Compound; Space group; Theory; Remark; ΔH_mix relative to In₃N₂ (R-3m) and Hf₃N₂ (R-3m) [meV per atom]
InHf₂N₂; No. 10; SCAN+rVV10; doubtful: the cell and its end members may not have kept one structure; -196.7